{"formula": "niobium arsenide", "sg": "I41md, #109", "case": "free-standing 0.69 nm thick (100) film, 4 atomic layers, with 2.4 N atoms/nm² adsorbed in an ordered layer on the top face", "xc": "r2SCAN meta-GGA", "remark": "magnetic here, unlike the bulk, perhaps spuriously", "z(N) − z(highest film atom) [Å]": 0.60, "minimum distance between adsorbed N and its nearest Nb neighbor [Å]": 2.02}